First-principles data

Formula & Symmetry & Functional & Result & experiment \\
\hline
NaCl-type potassium iodide & - & DFT (r2SCAN) & shear modulus (Hill average) 6.62 GPa; Young's modulus (Hill average) 16.89 GPa; elastic constant C11 30.66 GPa; elastic constant C12 3.47 GPa; elastic constant C44 3.90 GPa & shear modulus = 5.9 GPa (298 K, Hill average of single-crystal elastic constants, ultrasonic), Young's modulus = 15.34 GPa (NaCl structure, polycrystal, 298 K, Voigt-Reuss-Hill average of single-crystal constants, from single-crystal elastic constants), C11 = 27 GPa (NaCl type, single crystal), C12 = 4.3 GPa (cubic, single crystal, 298 K), C44 = 3.7 GPa (cubic, single crystal, 298 K) \\
Sn3Ge5 & P-43m & GFN1-xTB (tight binding) & shear modulus (Hill average) 24.12 GPa; Young's modulus (Hill average) 64.61 GPa; elastic constant C11 92.15 GPa; elastic constant C12 54.67 GPa; elastic constant C44 28.55 GPa; Poisson's ratio (Hill average) 0.340 & - \\